Calculated properties

The (112̄0) surface of rhombohedral aluminium carbide (film 6.7 angstroms in thickness) was studied in PBE+D3(BJ), where its electron affinity χ equals 3.3 eV.